DFT-LDA predicts that La$_{2}$YC$_{3}$O$_{9}$F$_{3}$ [Amm2, orthorhombic] (remark: doubtful: it includes the strain energy of another functional's geometry) has a ΔE$_{mix}$ vs. P-62m LaCO$_{3}$F and P-62m YCO$_{3}$F of 7.048 meV/atom.